Simulation summary

the gas-phase reaction Ti(N(CH3)2)4 + cyclo[NHSiH2NHSiH2] → Ti(NHSiH2NHSiH2N(CH3)2)(N(CH3)2)3, second reactant: a molecular model of a silazane ring of two Si; surface modeled: silicon nitride by PW6B95-D3(BJ) on a saddle from the learned potential OrbMol-v2 (remark: not checked against measurements; DFT didn't confirm this saddle; a structure keeps a stray imaginary mode) => singlet TS electronic energy with respect to the isolated reactants -36.7 kJ mol⁻¹